First-principles data

the reaction Ru(acac)2(CO)2(g) + 25/3 O3(g) → Ru(s) + 12 CO2(g) + 7 H2O(g) (acac: acetylacetonate) was studied in optB88-vdW//rev-vdW-DF2 (remark: this method missed its lab check, putting depositions too far uphill), where its electronic reaction energy equals -62.31 eV, its reaction free energy with each gas at 1 bar (200 °C) equals -68.41 eV, its reaction free energy with each gas at 1 bar (300 °C) equals -69.72 eV and its reaction free energy with each gas at 1 bar (400 °C) equals -71.01 eV.